3C-SiC (space group F-43m), Li on C's site, charge +3, Li relaxed off the site, like an interstitial beside a vacancy; HSE06 (partly with r2SCAN force constants) + T-matrix (remark: not checked against measurements; the defect's scattering is probably a little low; a weak resonance can come from the cell's size; from a small supercell, whose images affect the defect strongly); resonant phonon-scattering frequency 5.3 THz